Computed values

4-layer stack of BN in Ab Bc Ca Ab stacking, site order bottom to top, uppercase = anion, E_ext = D/ε0 along +z (up), fixed ions; rev-vdW-DF2 (remark: not checked against measurements); α_zz/ε_0 (out-of-plane electronic polarizability per area, from the slope of potential step vs. field) 8.37 Å